First-principles data

## quartz (SiO2) in P3221
non-SCC DFTB (tight binding) results
energy relative to the I4/mmm structure: -20.27 meV/atom